DFT results

With DFT-r2SCAN, we obtain for Hf2Sb3Sc3 in P6_3/mcm a G of 51 GPa and a Young's modulus of 129 GPa. With DFT-r2SCAN, we obtain for Sc5SeS4 in R-3m a G of 55 GPa and a Young's modulus of 139 GPa. Calculations on Ti4V3Mn5 in Amm2 with DFT-r2SCAN yield a G of 73 GPa and a Young's modulus of 179 GPa. With DFT-r2SCAN, we obtain for L12 PbPd3 a G of 50 GPa and a Young's modulus of 134 GPa. Calculations on B8Nb3Ti in P6/mmm with DFT-r2SCAN yield a G of 225.2 GPa and a Young's modulus of 535 GPa. With DFT-r2SCAN, we obtain for Fe13Ir3 in Pm-3m a G of 88 GPa and a Young's modulus of 233 GPa. Calculations on Bi8S3 in R-3m with DFT-r2SCAN yield a G of 15 GPa and a Young's modulus of 38 GPa. Calculations on Na2HgSiTe4 in I-4 with DFT-r2SCAN yield a G of 6 GPa and a Young's modulus of 15 GPa. With DFT-r2SCAN, we obtain for Ca3IrSi3 in Cmcm a G of 50 GPa and a Young's modulus of 125 GPa. With DFT-r2SCAN, we obtain for Cl6LiRb2Tb in Fm-3m a G of 13 GPa and a Young's modulus of 33 GPa. With r2SCAN+U, we obtain for Bi5Fe2O12 in C2/m a G of 42 GPa and a Young's modulus of 114 GPa. With DFT-r2SCAN, we obtain for PPd5Zn in P4/mmm a G of 60 GPa and a Young's modulus of 162 GPa.